| Compound | Space group | Case | Method | Remark | Result |
|---|---|---|---|---|---|
| cesium calcium scandium iodide (Cs₂CaScI₆) | P-6m2 | - | r²SCAN+rVV10 | - | magnetic moment 0.00 μ_B/atom |
| ordered Na₂.₅Li₀.₅Sb | P-4m2 | - | r²SCAN | - | magnetic moment 0.00 μ_B/atom |
| LaY3S6 | P21/m | - | HSE | - | ΔH_f -2.38 eV/atom |
| C₄N₄Te₄ | C2/m | - | r²SCAN with spin-orbit coupling | - | spin splitting at the top of the valence band with the r2SCAN meta-GGA 0.000 meV; Rashba parameter at the VBM (r2SCAN) 0.00 eV Å; conduction-band-edge spin splitting calculated with r²SCAN 0.000 meV; CBM Rashba splitting parameter calculated with r²SCAN 0.00 eV Å; valence-band-edge valley splitting calculated with r²SCAN 0.000 meV |
| Nb5CuP3 | Amm2 | - | r²SCAN | - | volume 15.1 Å^3/atom |
| barium palladium bromide (Ba₃PdBr₄) | I4/mcm | - | r²SCAN+rVV10 | the crystal is unstable | reaction energy for loss of bromine as a solid 2.93 eV per Br atom |
| magnesium iron oxide (MgFeO₂) | I4₁/amd | - | r²SCAN+U | - | ΔH_f -2.23 eV/atom |
| sodium lutetium antimonide (Na₃LuSb₂) | I-42d | start: r²SCAN | G0W0 from r²SCAN | - | lowest direct r2SCAN+G0W0 bandgap 2.67 eV; offset of the smallest direct gap above the band gap in G0W0 starting from r2SCAN 0.31 eV |